rutile SnO2 (space group P42/mnm), Al on Sn's site next to Nb on Sn's site, charge +1, spin 1/2, about Cs symmetry, nucleus: Sn with 6 O at 2.07 to 2.08 Å, 4.61 Å from the atom with the most spin by r2SCAN on HSE06 geometries (remark: the isotropic part lacks core polarization) => isotropic ¹¹⁹Sn hyperfine coupling a 26.3 MHz, axial ¹¹⁹Sn hyperfine coupling b (A∥ = a + 2b) 0.54 MHz